Simulation summary

optB88-vdW predicts that PbGe14Si [No. 156] (at 1 GPa) has a theoretical Eg of 0.00 eV.

WC gives ZrTiNi2Si2 [P-4m2] (on the lattice of ZrTiPt2Si2) a theoretical Eg of 0.61 eV.

HSE06 hybrid DFT gives Ba2HfZrF12 [No. 21] a theoretical Eg of 8.86 eV.

PBEsol+DMFT predicts that FePt4Ni4 [No. 139] (-2.4% uniaxial strain along [100]) has a theoretical Eg of 0.00 eV.

HSE06 hybrid DFT predicts that Cu4In2Al2S6TeSe [No. 1] has a theoretical Eg of 1.84 eV.

r2SCAN meta-GGA predicts that Pd3RhNi [No. 8] has a theoretical Eg of 0.00 eV.

WC predicts that Hg5STe4 [No. 44] has a theoretical Eg of 0.00 eV.

HSE06 hybrid DFT predicts that Pb5ZnSTe5 [P3m1] has a theoretical Eg of 0.97 eV.

GW (G0W0 from PBE) predicts that CsAu [No. 221] (at 2 GPa) has a theoretical Eg of 1.63 eV. In the lab, CsAu (Pm-3m) at ambient pressure shows an optical gap of 2.5 eV (strong excitonic absorption threshold, weaker absorption at lower energies, optical absorption).

DFT (PBEsol) predicts that Y3ScO6 [R-3] has a theoretical Eg of 4.56 eV.

DFT-LDA predicts that Zr4HfAlN6 [C2/m] (+1% biaxial strain in the (001) plane) has a theoretical Eg of 0.00 eV.

HSE06 hybrid DFT gives Rh5TlAl4 [P4/mmm] (+2.4% shear strain between [100] and [001]) a theoretical Eg of 0.00 eV.

HSE06 hybrid DFT predicts that LuVNO [No. 123] (+4.5% biaxial strain in the (001) plane, other dimensions held) has a theoretical Eg of 2.20 eV.

HSE06 hybrid DFT predicts that CuAl2-type Cr2B (+2% biaxial strain in the (001) plane, other dimensions held) has a theoretical Eg of 0.00 eV. Experimentally, unstrained Cr2B (tetragonal, I4/mcm) has a band gap of 0 eV (metallic, no gap).

r²SCAN0 predicts that AlIn3Se4 [No. 8] (P1 order with 0% unlike pairs) (remark: doubtful: a label or description may not fit the structure that was computed) has a theoretical Eg of 2.43 eV.

r2SCAN meta-GGA predicts that La2Lu2Ge2O [No. 139] has a theoretical Eg of 0.00 eV.